First-principles data

We ran r²SCAN on HSE06 geometries on a C vacancy neighboring a P-for-C substitution in 4H-silicon carbide (P63mc, No. 186) (4H polytype, charge +2, spin 1/2, on the quasi-cubic site of C and the quasi-cubic site of C, about C1 symmetry, nucleus: C with 4 Si at 1.87 to 1.89 Å, 4.96 Å from the atom with the most spin, mean of 2 alike) (remark: in a test radical the isotropic part was over 25% off the all-electron value) and found that its ¹³C isotropic hyperfine parameter a_iso is 21.9 MHz and its dipolar ¹³C hyperfine coupling constant T (A∥ = a_iso + 2T) is 3.20 MHz.